Simulation summary

formula, space group, method, m_e* [m0]
KTbO2, R-3m, r2SCAN, 0.67